Computed values

(0001) CuAu2 surface (space group P-3m1), 20.1 Å thick film by GGA-PBE => avg. NN distance rNN 2.692 Å, slab thickness d between the centres of the outermost atoms 17.62 Å, shortest interatomic distance 2.688 Å
RuIrSi4 (space group R-3m), (11-20) surface, 3.8 Å film by GGA-PBEsol => avg. NN distance rNN 2.350 Å, slab thickness d between the centres of the outermost atoms 2.417 Å, shortest interatomic distance 2.317 Å
(10-10) hexagonal FeGe surface (space group P6/mmm), 15.8 Å thick film by GGA-PBE => avg. NN distance rNN 2.451 Å, slab thickness d between the centres of the outermost atoms 14.21 Å, shortest interatomic distance 2.412 Å
(10-11) Cu2La surface (space group P6/mmm), 13.2 Å thick film by GGA-PBEsol => avg. NN distance rNN 2.628 Å, slab thickness d between the centres of the outermost atoms 11.03 Å, shortest interatomic distance 2.416 Å